DFT results

Calculations on NiO3Sb (P4mm, tetragonal) with rev-vdW-DF2 yield a ΔEf of -1.06 eV atom⁻¹.
With r2SCAN meta-GGA, we obtain for NiPdSi2 (Pmc21, orthorhombic) (remark: doubtful: it includes the strain energy of another functional's geometry) a ΔEf of -0.48 eV atom⁻¹.
With WC, we obtain for Au2CuSn3 (R-3c) (at 3 GPa) (remark: doubtful: the average over energy may be far from the value at the Fermi level itself, and can even change the other way) a N(E) within ~0.4 eV of EF of 0.339 states/eV per atom.
Calculations on ReS2Se2Sn (P3m1, trigonal) (-1% strain applied along the [11-20] axis) with PBE+D3(BJ) yield an average transverse strain of 0.470 %.
As measured, MnS (Fm-3m) has a C11 of 143 GPa (NaCl structure), a C12 of 74 GPa (NaCl structure) and a C44 of 52 GPa (NaCl structure). With DFT (PBE), we obtain for alpha-manganese sulfide (Fm-3m, cubic) (remark: not the ground state) an average Fermi velocity of 5.272 10⁵ m/s, a GH of 39.95 GPa, an aggregate Young's modulus Y (VRH) of 97.32 GPa, a C11 of 111.4 GPa, a C12 of 30.56 GPa and a C44 of 39.63 GPa.
With DFT (PBEsol), we obtain for CuInNi (P3m1, trigonal) (15 GPa) a volume per atom of 12.8 Å³ per atom.
Calculations on MoSeTe (P63mc, hexagonal) (4 GPa) with MS2 yield a CBM effective mass of 0.45 m₀.
Calculations on a two-dimensional crystal of BiBr6In (+2.4% in-plane biaxial strain) with PET-MAD-S 1.6+D3(BJ) (machine-learned potential) (remark: without LO-TO splitting) yield an ω_max(Γ) of 195 1/cm.